Simulation summary

formula  symmetry  theory  real relative permittivity (n² − k²) at 633 nm  imaginary part of the dielectric constant at a wavelength of 633 nm
monoclinic Sc4Bi2SbTe  P2/m  r²SCAN+rVV10  9.6  13